{"formula": "cobalt disilicide", "sg": "No. 225", "case": "CaF2-type, under pure shear stress on (111) along [1̄1̄2]", "xc": "r2SCAN", "lowest Christoffel eigenvalue ρv² over all propagation directions at 7% shear strain [GPa]": 37.1, "lowest Christoffel eigenvalue ρv² over all propagation directions at 10.5% shear strain [GPa]": 25.8}
{"formula": "*TaF₅ + *AlCl₃ → *AlCl₃F + *TaF₄ on Al-terminated Al₃Ta(110)", "xc": "rev-vdW-DF2", "remark": "this method puts whole depositions too far uphill", "surface reaction energy ΔE, each adsorbate in its own cell [eV]": -0.27}
{"formula": "Ir(CH₂CHCH₂)(CO)₃* + O* → Ir(CH₂CHCH)(CO)₃* + OH* step on the (111) surface of Ir", "xc": "rev-vdW-DF2", "remark": "this method missed its lab check; a bond is so stretched that an adsorbate may be little more than its pieces; a ligand is bound by another atom than usual", "energy barrier measured from the isolated adsorbed reactants [eV]": 1.37}
{"formula": "bare tungsten(110)", "case": "reaction Mo(PhEt)2 → C16H19Mo* + H* (by C-H scission; Mo(PhEt)2 = bis(ethylbenzene)molybdenum) at a full inhibitor layer of pyridine (bound by pyridine → C5H4N* + ½ H2; 4.7 per nm²), less one molecule per cell,, 1.48 nm² supercell", "xc": "r2SCAN+rVV10", "remark": "a spectator ligand has slipped on or left its metal; other bonds change too; the inhibitors move aside, over an unknown barrier", "Bader partial charge on the reacting W atom in the transition-state structure [e]": 0.26, "Bader partial charge on the reacting C atom in the transition-state structure [e]": -0.40, "Bader partial charge on the reacting H atom in the transition-state structure [e]": -0.17}
{"formula": "wurtzite Al0.75Sc0.25N with Zn on 8.33% of the cation sites and Si on 8.33% of the cation sites", "case": "stress-free, one quasi-random Al28Sc12Si4Zn4N48 cell", "xc": "r2SCAN", "remark": "not checked against measurements", "unit-cell dimension a [Å]": 3.221, "lattice parameter c [Å]": 5.018}
{"formula": "MoF₅ on Mo(110)", "xc": "rev-vdW-DF2", "remark": "this method missed its lab check on binding energies; some starts fell apart, so it may be short-lived", "adsorption Gibbs free energy ΔG_ads(T, p) at T = 200 °C and p = 10 Pa, harmonic approximation [eV]": -2.54, "adsorption Gibbs free energy ΔG_ads(T, p) at T = 300 °C and p = 10 Pa, harmonic approximation [eV]": -2.25, "adsorption Gibbs free energy ΔG_ads(T, p) at T = 400 °C and p = 10 Pa, harmonic approximation [eV]": -1.96}
{"formula": "disilicon dinitride oxide", "sg": "No. 36", "case": "N_O-V_O complex, charge 0, spin 1/2, about Cs symmetry, nucleus: O with 2 Si at 1.63 Å, 5.17 Å from the atom with the most spin, mean of 2 alike", "xc": "DD-PBE0 on HSE06 geometries", "¹⁷O hyperfine coupling (Axx + Ayy + Azz)/3 [MHz]": -2.19, "axial component of the ¹⁷O hyperfine tensor, (A∥ − A_iso)/2 [MHz]": -0.36, "¹⁷O NQCC [MHz]": -5.52, "atomic spin population (Voronoi partitioning) [electrons]": 0.002}
{"formula": "Hf₀.₅Zr₀.₅O₂/SiO₂/(001) Si heterostructure", "case": "O atom (bonded to 1 Si at 1.61 Å and 1 Zr at 2.04 Å with an angle of 157°; 0.9 Å into the amorphous SiO2 from the SiO2/Hf0.5Zr0.5O2 interface nearest the channel's upper face) in a stack", "xc": "PBEsol ΔSCF on HSE06 geometries", "remark": "atoms' shifts narrowly missed their lab check; one small model of the interface", "O 1s core-level shift (CLS) from the average BE inside the amorphous SiO₂ covering the channel's upper face [eV]": -1.15, "initial-state O 1s CLS vs. the mean line inside a-SiO₂ on the upper channel face [eV]": -0.42, "core-hole relaxation part of the O 1s chemical shift with respect to the interior average of the amorphous SiO₂ on the channel's upper surface [eV]": -0.73}
{"formula": "oxygen interstitial defect in a-Ga-Zn-O, Ga/Zn = 2/1", "case": "at a site where it rests at charge 0 as a peroxide ion, with O bonded to Ga at 1.86 Å, Ga at 1.92 Å, and O bonded to Ga at 2.04 Å, Zn at 2.11 Å, Fermi level at the conduction band minimum, against ½O2", "xc": "HISS", "remark": "a learned potential made the glass; not checked against measurements, and a related check on crystals missed; one site in one model", "charged-state formation energy (q = 0) [eV]": 1.10, "charged-state formation energy (q = -2) [eV]": -3.29}
{"formula": "an O vacancy near the interface of amorphous HfO2 on amorphous In3GaZn2O8", "case": "1.4 Å into the amorphous HfO2 from interface 2, total charge 0, reaction: the O vacancy + H2 → 2 H on its cations", "xc": "r2SCAN", "remark": "one path at one site in one model; the H2 is bound to the site; the start is hardly a minimum; not checked against measurements", "Ea (forward) [eV]": 0.02, "energy difference between final and initial states, E_f − Ei [eV]": -1.24}
{"formula": "organosilicate glass (SiCOH) with CH3/Si = 2/3 (Si₂₇C₁₈O₄₅H₅₄ model)", "case": "reaction Si-O + HCl → Si-Cl + H-O of one molecule with one Si-O bond, reactant geometry with the molecule by one typical bond, r(Si–O) = 1.62 Å, θ(Si–O–Si) = 139°, CN(attacked Si) = 4 O, CN(leaving O) = 2 Si", "xc": "r2SCAN+rVV10", "remark": "the glass is a bond-switching model", "internuclear distance r between the attacked silicon and the leaving oxygen [Å]": 1.62, "d(Si–Cl) between the attacked atom and the Cl from the molecule [Å]": 5.97, "internuclear distance r from the transferred H to the Cl of the attacking molecule [Å]": 1.30, "distance between the leaving O and the transferred H [Å]": 5.59}
{"formula": "freestanding ZrO₂ membrane with (001) faces and 8 cation layers, derived from the polar oIII polymorph (Pca2_1)", "case": "2 adsorbed H₂O per face in a 27 Å² cell, negative face given 1 H⁺ taken from the positive face, polar direction c", "xc": "r2SCAN+rVV10", "remark": "not checked against measurements", "average cation Bader charge in cation layer 7 (counted from the positive polar surface) [e]": 2.68, "average cation Bader charge in cation layer 8 (counted from the positive polar surface) [e]": 2.69}
{"formula": "GaH(OH)⁺ + OH + 2e⁻ channel in electron ionization of gas-phase GaH(OH)₂", "xc": "CCSD(T)//ωB97X-D3(BJ)", "remark": "not checked against measurements", "thermodynamic threshold energy at 0 K [eV]": 11.84}
{"formula": "clean (0001) facet of α-phase Al₂O₃", "case": "ordered monolayer of the phosphonic acid C2H7O3P (R-PO(OH)2 → RPO3H* + H*, R = ethyl, H* on a surface anion), Γ = 5.11 molecules nm⁻², 1/cell", "xc": "optB88-vdW on rev-vdW-DF2 geometries", "remark": "not checked against measurements; protons moved, so the layer isn't quite the equation's product; includes a rearrangement of the surface", "reaction energy per molecule relative to the uncoated surface and gas-phase molecules (negative = favorable) [eV]": -3.76}
{"formula": "gaseous CFCCF", "xc": "ωB97M-V//ωB97X-D3(BJ)", "remark": "not checked against measurements; a ground state's spin is unsure", "AIE [eV]": 8.98}
{"formula": "a-InGaZnO (In:Ga:Zn = 4:1:1)", "case": "O atom (bonded to 2 In and 1 Ga; 3.34 Å from the defect) at interstitial H (charge -1; as H on metal; nearest metals In at 1.8 Å, In at 2.5 Å, In at 2.9 Å, Zn at 3.3 Å and Zn at 3.5 Å)", "xc": "r2SCAN", "remark": "not checked against measurements; a learned potential made the glass; usually not the lowest form at this charge; includes a lasting rearrangement of the glass; without the cell's charged background, about 0.2 eV higher per unit of positive charge; with the core hole its sign may differ", "initial-state O 1s core-level binding energy shift relative to the O average in the defect-free film [eV]": -0.01, "initial-state chemical shift of the O 1s XPS binding energy from the same atom's defect-free value [eV]": -0.04}